Q: What does HSE06+D3(BJ) give for α-CuP2O4H4 (remark: doubtful)?
A: The calculated maximum bandgap in the neighbourhood of the Fermi energy is 4.201 eV.

Task: estimate the DFT-HSE06 result for the (100) surface plane of monoclinic InGa2AlO6 (space group #15) (9.3 Å film).
Answer: calculated bandgap energy 4.2 eV

Q: What does DFT-r2SCAN give for the (100) surface of Sr2OTe (space group Cmcm) (10.6 Å film)?
A: The electron affinity χ is 1.9 eV.

Task: estimate the HSE12s result for the (11-20) surface of Au2Sb (space group P63/mmc) (10.4 Å film).
Answer: calculated bandgap energy 0.0 eV